Computed values

| Formula | Space group | Functional | E_onset (direct absorption, α = 1/μm) [eV] | Calculated E_onset − Eg [eV] | E_onset (direct absorption, α = 10/μm) [eV] | Direct optical absorption coefficient α at λ = 589 nm [per μm] | Theoretical maximum power conversion efficiency of a 0.5 μm thick solar cell from direct absorption [%] |
|---|---|---|---|---|---|---|---|
| C5H3N3O5 | Pna2_1 | r²SCAN+rVV10 shifted to the HSE06 gap | 3.52 | 0.28 | 3.53 | 0.00 | 1.1 |
| Pa2NiO6 | Pnnm | r²SCAN+U shifted to the HSE06 gap | 4.59 | 0.04 | 4.90 | 0.00 | 0.0 |